Ti2N [P42/mnm], Li migration by the vacancy mechanism, on Ti's site, paired with a vacancy of Ti; r²SCAN (remark: not checked against measurements); vacancy–solute binding energy, positive for attraction 0.26 eV